Computed values

Compound & Case & Functional & Remark & log10 of the ratio of the uptake rate on Ru(0001) to that on SiOCH at 150 °C & log10 of the ratio of the uptake rate on Ru(0001) to that on SiOCH at 250 °C & log10 of the ratio of the uptake rate on Ru(0001) to that on SiOCH at 350 °C \\
\hline
clean Ru(0001) vs. methylated amorphous SiO₂ as a proxy for SiOCH, with Si-CH₃ and OH densities of 2.8 and 1.4 nm⁻² & initial uptake of dicarbonyl(cyclopentadienyl)cobalt with no inhibitor, p_precursor = 10 Pa & transition-state theory on rev-vdW-DF2//r2SCAN+rVV10 (no better than guessing on published processes) & this method missed its lab check on sticking probabilities; first steps on ideal surfaces, not a film's selectivity; one patch of a glass that a learned potential made; the slab may have a lower form; this approach missed its lab check on selectivity; uptake on Ru(0001) may be too high & 18.3 & 15.6 & 13.8 \\